Computed values

* SiSe₂ (#15): DFT-PBEsol electron effective mass 0.41 m_0
* Hf₃Ta₂C₃N₂ (#139): AM05 average DOS within approximately ±0.2 eV of the Fermi level 0.303 states/eV per atom
* Cs₃KAg₂P₂ (#6): DFT (LDA) (remark: doubtful) electron effective mass 0.31 m_0
* V₂ReS₆ (#8), -1.5% uniaxial strain along [010]: r2SCAN+D3(BJ) cell parameter a 5.447 Å, b 9.261 Å, cell length c 6.221 Å, mass per unit volume 5.309 g cm⁻³, nearest-neighbor distance averaged over all atoms 2.328 Å, minimum first-shell coordination distance d_min of V 2.323 Å
* C₃H₅N₃O₈ (#36), at 4 GPa: r2SCAN+D3(BJ) (remark: without LO-TO splitting) highest optical phonon frequency at Γ 3239 cm⁻¹
* USiS (P4/nmm): PBEsol+SOC total magnetic moment per atom 0.42 μB per atom
* Ba4Mg4AlGa3 (I4mm): hybrid DFT (HSE06) calculated bandgap energy 0.00 eV
* TaP (I41md), -3% biaxial strain in the (100) plane: DFT-PBEsol cell volume per atom 15.0 Å^3/atom
* ordered W₀.₈Mo₀.₂N (#187), -0.5% biaxial strain in the (11-20) plane: DFT-PBEsol average DOS within approximately ±0.2 eV of the Fermi level 0.516 states/eV per atom, strain energy 1.369 meV per atom, mean in-plane normal stress in the tension-positive convention -4.091 GPa
* C4H12CuN2O6 (C2/c): vdW-DF-cx calculated bandgap energy 0.78 eV
* Mn5Pd (Amm2): SevenNet-0 (machine-learned potential) cell volume per atom 11.9 Å^3/atom
* BaCaSn2O6 (P4/mmm): DFT-PBEsol cell volume per atom 13.5 Å^3/atom